crystal & symmetry & case & method & result & lab value \\
\hline
zinc indium sulfide & C2/m, #12 & - & DFT (PBE) & theoretical density 4.70 g/cm^3; formation energy ΔEcp relative to the most competing phases 122 meV per atom; E_coh 3.09 eV atom⁻¹ & ZnIn2S4 ((III)a layered polytype, R3m): density = 4.38 g/cm³ \\
infinite-layer SrCuO2 & P4/mmm & - & r2SCAN meta-GGA & theoretical density 5.78 g/cm^3; formation energy ΔEcp relative to the most competing phases 9 meV per atom; E_coh 4.77 eV atom⁻¹ & SrCuO2 (Cmcm): density = 5.32 g/cm³ (single crystal, X-ray density) \\
LuMoB4 & P-62m, #189 & - & DFT (PBE) & theoretical density 8.21 g/cm^3; E_coh 6.31 eV atom⁻¹; DOS at EF 0.29 per eV per atom & - \\
VSe4 & C2/c & - & r2SCAN+rVV10 & theoretical density 4.75 g/cm^3; E_coh 3.62 eV atom⁻¹ & - \\
tetragonal potassium chromium trifluoride & - & - & r2SCAN+U & theoretical density 3.35 g/cm^3; formation energy ΔEcp relative to the most competing phases 36 meV per atom & - \\
DyMg7 & R-3m, #166 & NSP calculation & DFT (PBE) & theoretical density 2.88 g/cm^3; DOS at EF 0.47 per eV per atom & - \\
Li2SrSn & Fm-3m & - & r2SCAN meta-GGA & theoretical density 3.97 g/cm^3; formation energy ΔEcp relative to the most competing phases -22 meV per atom; E_coh 2.60 eV atom⁻¹; DOS at EF 0.04 per eV per atom & - \\
NiZrS2 & C2/m, #12 & - & r2SCAN meta-GGA & theoretical density 5.22 g/cm^3; formation energy ΔEcp relative to the most competing phases 17 meV per atom; E_coh 5.42 eV atom⁻¹ & - \\